{"compound": "ordered ZnSn₀.₅Ge₀.₅O₃", "space_group": "R3", "system": "+1.2% (0001) biaxial strain", "method": "DFT (LDA)", "mean in-plane stress, positive in tension [GPa]": 4.956}
{"compound": "Sn₃S₅Se", "space_group": "Cm", "method": "PET-OMat-S+D3(BJ) (machine-learned potential)", "volume [Å³/atom]": 23.4}
{"compound": "ordered Hf₀.₅Zr₀.₅O₂", "space_group": "P4̄m2", "system": "+3.38% shear deformation between [110] and [001]", "method": "GLLB-SC", "mean electron mass [m_e]": 1.16}
{"compound": "TiIrGe₂", "space_group": "Pmn2₁", "method": "PET-OMat-S (machine-learned potential)", "energy of formation [eV/atom]": -0.42}
{"compound": "MgSnO₃", "space_group": "R32", "system": "using the CdSnO₃ cell parameters", "method": "DFT (LDA)", "calculated smallest direct gap [eV]": 1.620}
{"compound": "ordered Cd₀.₅Zn₀.₅Se", "space_group": "R3m", "method": "MACE-MPA-0 (machine-learned potential)", "lowest optical phonon at the zone centre (negative if imaginary) [cm⁻¹]": 39.11}
{"compound": "La₂Au₂GeIn", "space_group": "P3m1", "method": "DFT-r2SCAN", "volume [Å³/atom]": 25.3}
{"compound": "Al₆Ga₂P₇N", "space_group": "Cm", "system": "+4.5% shear deformation between [001] and [010]", "method": "DFT-r2SCAN", "calculated band gap [eV]": 0.93}
{"compound": "Y₄Ga₃BN₈", "space_group": "Pm", "method": "HSE06@PBE", "calculated band gap [eV]": 1.47}
{"compound": "ordered Sc₀.₅In₀.₂₅Al₀.₂₅N", "space_group": "P2/m", "system": "under biaxial strain of -3% in the (010) plane, other dimensions fixed", "method": "DFT-PBE", "remark": "doubtful", "mean electron mass [m_e]": 0.49}
{"compound": "Na₂Zn₂CSe", "space_group": "P4mm", "system": "+3% axial strain in the [110] direction", "method": "DFT-PBEsol", "energy relative to the unstrained cell [meV/atom]": 3.790, "uniaxial stress, positive in tension [GPa]": 2.330}
{"compound": "Mn₆GaBi", "space_group": "P6̄m2", "system": "[0001] axis strained by +1.6%, remaining dimensions unchanged", "method": "DFT-PBE", "density of states within about 0.2 eV of the Fermi level [states/eV per atom]": 0.898, "spin polarisation near the Fermi level [%]": -3.77, "largest spin moment on one atom [μB]": 1.943}